Relaxed structures from a DFT study of the reaction BH2* → BH* + H* (decomposition of an adsorbed fragment; the group's H moves to a surface Ge atom that is two bonds from its site, and its B atom bonds to a surface Sn atom that is bonded to its site) at the two atoms of one dimer (Ge-BH2 and Sn-H) on otherwise clean Ge(001)-2×1

They can include metastable forms and reference structures, such as a clean host or a free molecule. Learned potentials proposed many of the starting structures, and made any amorphous part.

A slab (BGe111H37Sn), relaxed in r2SCAN+rVV10 with the first 64 atoms held:
150
Lattice="16.001 0 0 0 16.001 0 0 0 25" pbc="T T F"
H 2 0.829 6
H 6 0.829 6
H 10.001 0.829 6
H 14.001 0.829 6
H 2 3.171 6
H 6 3.171 6
H 10.001 3.171 6
H 14.001 3.171 6
H 2 4.829 6
H 6 4.829 6
H 10.001 4.829 6
H 14.001 4.829 6
H 2 7.171 6
H 6 7.171 6
H 10.001 7.171 6
H 14.001 7.171 6
H 2 8.83 6
H 6 8.83 6
H 10.001 8.83 6
H 14.001 8.83 6
H 2 11.172 6
H 6 11.172 6
H 10.001 11.172 6
H 14.001 11.172 6
H 2 12.83 6
H 6 12.83 6
H 10.001 12.83 6
H 14.001 12.83 6
H 2 15.172 6
H 6 15.172 6
H 10.001 15.172 6
H 14.001 15.172 6
Ge 2 2 7
Ge 6 2 7
Ge 10.001 2 7
Ge 14.001 2 7
Ge 2 6 7
Ge 6 6 7
Ge 10.001 6 7
Ge 14.001 6 7
Ge 2 10.001 7
Ge 6 10.001 7
Ge 10.001 10.001 7
Ge 14.001 10.001 7
Ge 2 14.001 7
Ge 6 14.001 7
Ge 10.001 14.001 7
Ge 14.001 14.001 7
Ge 0 2 8.414
Ge 4 2 8.414
Ge 8.001 2 8.414
Ge 12.001 2 8.414
Ge 0 6 8.414
Ge 4 6 8.414
Ge 8.001 6 8.414
Ge 12.001 6 8.414
Ge 0 10.001 8.414
Ge 4 10.001 8.414
Ge 8.001 10.001 8.414
Ge 12.001 10.001 8.414
Ge 0 14.001 8.414
Ge 4 14.001 8.414
Ge 8.001 14.001 8.414
Ge 12.001 14.001 8.414
Ge 4.05 -0.001 9.819
Ge 7.959 0.001 9.815
Ge 12.035 0.003 9.829
Ge 15.974 0.001 9.829
Ge 4.022 3.996 9.824
Ge 7.974 4.001 9.836
Ge 12.027 4.002 9.826
Ge 15.958 3.997 9.811
Ge 4.047 8.001 9.815
Ge 7.972 8 9.819
Ge 12.051 7.999 9.826
Ge 15.972 8 9.833
Ge 4.023 12.004 9.826
Ge 7.969 11.999 9.835
Ge 12.017 11.996 9.824
Ge 15.96 12.004 9.81
Ge 2.022 0 11.144
Ge 9.986 -0.001 11.141
Ge 1.978 4.001 11.146
Ge 2.023 8.003 11.144
Ge 10.008 8.004 11.137
Ge 1.978 12.002 11.146
Ge 10.008 4.03 11.186
Ge 9.999 11.968 11.184
Ge 14.006 0.004 11.33
Ge 5.991 3.983 11.317
Ge 14 3.991 11.306
Ge 6.008 8.007 11.313
Ge 14.01 7.995 11.346
Ge 5.988 12.018 11.322
Ge 13.995 12.007 11.293
Ge 6.007 15.994 11.326
Ge 1.998 2 12.535
Ge 10 2 12.542
Ge 2.004 6.003 12.533
Ge 2.003 10.002 12.537
Ge 2 14.002 12.536
Ge 9.96 14.006 12.514
Ge 10.05 6.049 12.567
Ge 10.011 9.947 12.565
Ge 5.969 5.985 12.749
Ge 5.998 1.992 12.79
Ge 14.004 2.001 12.789
Ge 14.009 5.966 12.781
Ge 5.983 10.018 12.761
Ge 14.021 10.032 12.763
Ge 6.015 14.006 12.804
Ge 14.016 13.997 12.768
Ge 8.067 6.03 14.045
Ge 8.08 1.847 14.143
Ge 3.912 1.865 14.128
Ge 0.087 2.131 14.13
Ge 11.918 2.118 14.134
Ge 11.933 5.847 14.116
Ge 0.088 5.862 14.122
Ge 3.914 6.131 14.129
Ge 3.918 9.874 14.128
Ge 8.079 9.995 14.059
Ge 11.933 10.042 14.07
Ge 0.087 10.133 14.125
Ge 0.087 13.866 14.132
Ge 11.904 13.987 14.059
Ge 3.917 14.132 14.126
Ge 8.119 14.095 14.122
Ge 10.958 0.038 14.937
Ge 9.028 3.949 14.934
Ge 3.018 3.997 14.913
Ge 0.973 7.997 14.91
Ge 3.019 12.004 14.918
Ge 0.981 15.999 14.916
Ge 8.706 12.021 15.302
Ge 11.206 12.016 15.316
Ge 8.118 8.01 15.504
Ge 0.628 4 15.744
Ge 11.421 3.987 15.725
Ge 3.374 8.004 15.741
Sn 11.791 7.972 15.668
Ge 0.626 11.996 15.746
Ge 3.373 15.998 15.742
Ge 8.575 15.968 15.751
H 6.773 7.976 16.258
B 9.787 7.908 16.647
H 13.143 7.997 16.738
H 8.21 11.985 16.759
H 11.763 12.037 16.75
H 9.69 7.768 17.828

A slab (BGe111H35Sn), relaxed in r2SCAN+rVV10 with the first 64 atoms held:
148
Lattice="16.001 0 0 0 16.001 0 0 0 25" pbc="T T F"
H 2 0.829 6
H 6 0.829 6
H 10.001 0.829 6
H 14.001 0.829 6
H 2 3.171 6
H 6 3.171 6
H 10.001 3.171 6
H 14.001 3.171 6
H 2 4.829 6
H 6 4.829 6
H 10.001 4.829 6
H 14.001 4.829 6
H 2 7.171 6
H 6 7.171 6
H 10.001 7.171 6
H 14.001 7.171 6
H 2 8.83 6
H 6 8.83 6
H 10.001 8.83 6
H 14.001 8.83 6
H 2 11.172 6
H 6 11.172 6
H 10.001 11.172 6
H 14.001 11.172 6
H 2 12.83 6
H 6 12.83 6
H 10.001 12.83 6
H 14.001 12.83 6
H 2 15.172 6
H 6 15.172 6
H 10.001 15.172 6
H 14.001 15.172 6
Ge 2 2 7
Ge 6 2 7
Ge 10.001 2 7
Ge 14.001 2 7
Ge 2 6 7
Ge 6 6 7
Ge 10.001 6 7
Ge 14.001 6 7
Ge 2 10.001 7
Ge 6 10.001 7
Ge 10.001 10.001 7
Ge 14.001 10.001 7
Ge 2 14.001 7
Ge 6 14.001 7
Ge 10.001 14.001 7
Ge 14.001 14.001 7
Ge 0 2 8.414
Ge 4 2 8.414
Ge 8.001 2 8.414
Ge 12.001 2 8.414
Ge 0 6 8.414
Ge 4 6 8.414
Ge 8.001 6 8.414
Ge 12.001 6 8.414
Ge 0 10.001 8.414
Ge 4 10.001 8.414
Ge 8.001 10.001 8.414
Ge 12.001 10.001 8.414
Ge 0 14.001 8.414
Ge 4 14.001 8.414
Ge 8.001 14.001 8.414
Ge 12.001 14.001 8.414
Ge 4.05 0 9.818
Ge 7.96 0 9.816
Ge 12.035 0.002 9.83
Ge 15.976 0.001 9.828
Ge 4.021 3.995 9.822
Ge 7.975 4.001 9.836
Ge 12.027 4.004 9.827
Ge 15.959 3.997 9.81
Ge 4.046 8.001 9.814
Ge 7.972 8.002 9.822
Ge 12.044 7.999 9.832
Ge 15.97 8 9.834
Ge 4.026 12.004 9.826
Ge 7.968 11.999 9.835
Ge 12.02 11.996 9.824
Ge 15.961 12.004 9.809
Ge 2.023 -0.001 11.144
Ge 1.978 3.999 11.145
Ge 2.021 8.001 11.143
Ge 1.98 12.001 11.144
Ge 9.988 15.999 11.144
Ge 10.007 4.029 11.189
Ge 10.004 7.996 11.156
Ge 10 11.969 11.182
Ge 14.008 0.008 11.327
Ge 5.989 3.979 11.312
Ge 14.002 3.991 11.302
Ge 6.006 8.004 11.311
Ge 14.005 7.995 11.348
Ge 5.989 12.018 11.323
Ge 13.998 12.009 11.292
Ge 6.006 15.997 11.324
Ge 1.999 1.999 12.535
Ge 9.995 1.998 12.543
Ge 2 6 12.531
Ge 2.004 10 12.534
Ge 1.999 14 12.533
Ge 9.947 13.998 12.521
Ge 10.046 6.039 12.586
Ge 10.011 9.956 12.576
Ge 5.961 5.98 12.741
Ge 5.998 1.993 12.792
Ge 14.004 2.003 12.785
Ge 14.009 5.965 12.778
Ge 5.984 10.015 12.758
Ge 14.024 10.036 12.763
Ge 6.009 14.01 12.801
Ge 14.021 14 12.764
Ge 8.08 1.849 14.144
Ge 3.912 1.867 14.128
Ge 0.086 2.134 14.128
Ge 11.919 2.129 14.127
Ge 11.938 5.848 14.124
Ge 0.087 5.863 14.122
Ge 8.039 6.018 14.073
Ge 3.911 6.129 14.125
Ge 3.918 9.874 14.122
Ge 8.065 10.002 14.077
Ge 0.091 10.134 14.124
Ge 11.944 10.067 14.085
Ge 0.088 13.869 14.13
Ge 11.913 13.992 14.059
Ge 3.914 14.135 14.125
Ge 8.104 14.108 14.126
Ge 0.98 0.002 14.914
Ge 10.964 0.048 14.922
Ge 9.03 3.948 14.943
Ge 3.016 3.998 14.914
Ge 0.979 7.998 14.91
Ge 3.019 12.004 14.911
Ge 8.68 12.033 15.307
Ge 11.199 12.037 15.339
Ge 8.159 8.007 15.496
Ge 0.626 4.001 15.744
Ge 11.423 3.984 15.73
Ge 3.383 8.003 15.739
Sn 11.83 7.993 15.662
Ge 0.627 11.997 15.743
Ge 3.371 15.999 15.742
Ge 8.582 15.976 15.752
B 9.812 7.52 16.513
H 13.167 7.976 16.756
H 8.182 11.999 16.763
H 9.762 6.751 17.427
